DFT results

With RPBE at r2SCAN's lattice, we obtain for the (Sb_Si + S_Si) complex in Si (C3v-symmetric defect, net charge +1) an average S–Si bond length (3 bonds of the defect S, 64-site supercell, single k-point) of 2.302 angstrom.